Calculated properties

| Crystal | Space group | Case | Theory | Result |
|---|---|---|---|---|
| Co4N | Pm-3m | +0.75% biaxial strain in the (001) plane | PBEsol+DMFT | highest long-lived on-site d-electron moment in the paramagnetic (PM) phase 1.737 μB; largest instantaneous d-shell moment m<sub>inst</sub> 1.921 μB |
| Ta7Ni | I4/mmm | - | WC | V/N 16.9 Å³ per atom |